Simulation summary

r2SCAN on HSE06 geometries predicts that Au at an interstitial site in c-Si (charge 0, spin 1/2, about Td symmetry, nucleus: Si with 4 Si at 2.34 to 2.35 Å, 4.83 Å from the atom with the most spin, mean of 4 alike) (remark: this charge is never the stable one; probably depends on the cell's size; the isotropic part lacks core polarization) has an isotropic ²⁹Si hyperfine coupling a of -68.0 MHz and an axial ²⁹Si hyperfine coupling b (A∥ = a + 2b) of -3.84 MHz.